Computed values

formula	system	method	remark	distance of closest approach at 1000 eV [Å]	distance of closest approach at 3000 eV [Å]
an isolated pair of neutral C and N atoms	lowest electronic state found, head-on collision, by centre-of-mass energy	scalar-relativistic ωB97M-V	not checked against measurements	0.2045	0.1087